Simulation summary

clean molybdenum (110) versus OH-terminated amorphous SiO₂ (4.1 OH/nm²), initial uptake of tricarbonyl(trimethylenemethane)ruthenium after the inhibitor butanal (100 Pa; a layer with a one-molecule gap in each cell wherever it stays), partial pressure of the precursor: 10 Pa / transition-state theory on optB88-vdW//r²SCAN+rVV10 (no better than guessing on published processes) (remark: r2SCAN+rVV10 missed its lab check on sticking probabilities; first steps on ideal surfaces, not a film's selectivity; one patch of a glass that a learned potential made; the reference surface relaxed to a lower form; the slab has a lower form; this approach missed its lab check on selectivity; uptake on Mo(110) is rough) / base-10 logarithm of the uptake rate on Mo(110) relative to SiO₂ at 150 °C -19.4